Simulation summary

| compound | space group | case | measured | functional | remark | result |
|---|---|---|---|---|---|---|
| Sc4Sr3O9 | R3 | - | - | r²SCANh | - | electronic dielectric constant 3.82; frequency of the softest optical mode at the Brillouin-zone center 42 cm^-1; highest zone-centre vibrational frequency including the LO shift 744 cm^-1 |
| HgBeS2 | I-42d | - | - | DD-r²SCANH with spin-orbit coupling | - | computed electronic band gap 2.81 eV |
| Sc2O | Fd-3m | - | - | r2SCAN | - | volume 15.5 Å³/atom |
| MgCrTi(PO4)3 | R3c | - | - | Boltzmann equation in r²SCAN+U | without scattering by spins | lattice thermal conductivity anisotropy κ_max/κ_min at 300 K (r2SCAN+U, BTE) 1.10; lowest directional κL at 300 K (r2SCAN+U, phonon BTE) 3.89 W/m-K; average κ_lat (r2SCAN+U, 300 K) 4.14 W/m-K |
| W3InMn2Se8 | Cm | - | - | r2SCAN | - | calculated density 7.56 g/cm3; decomposition energy ΔEd (compound minus competing phases) 204 meV per atom; cohesion energy 4.27 eV atom⁻¹ |
| InAs | - | (311) face | InAs (F-43m): surface energy 0.43 J/m² (single crystal, (110) face, indentation) | r²SCAN+rVV10 | - | E_surf 0.85 J/m² |
| Ga5CuSc | P4/mmm | - | - | r2SCAN | - | total magnetic moment per atom 0.00 μB/atom |
| Hg2CuBS4 | I-42m | - | - | r²SCANh | - | electronic dielectric constant 7.96; frequency of the softest optical mode at the Brillouin-zone center 37 cm^-1; highest zone-centre vibrational frequency including the LO shift 604 cm^-1 |
| KNbO8P2 | P2_1/c | - | - | r2SCAN | - | bulk modulus 33 GPa |
| MgCrO4 | Cmcm | - | MgCrO4 (phase not stated): formation enthalpy -318.3 kcal/mol | r2SCAN | - | ΔEf -2.28 eV atom⁻¹ |
| BaIn4Te7 | Pmn21 | - | - | r²SCAN+rVV10 | - | volume 37.2 Å³/atom |
| Na2N2F | R-3m | - | - | r2SCAN | - | calculated density 2.43 g/cm3; decomposition energy ΔEd (compound minus competing phases) 20 meV per atom; cohesion energy 3.77 eV atom⁻¹; DOS at EF 0.39 per eV per atom |